Simulation summary

formula	method	remark	out-of-plane interlayer stiffness [GPa/nm]
bilayer NiCl2O8	r2SCAN+rVV10	this method failed a lab check: normal stiffness	40.9
bilayer CuTe2I	r2SCAN+rVV10	this method failed a lab check: normal stiffness	50.2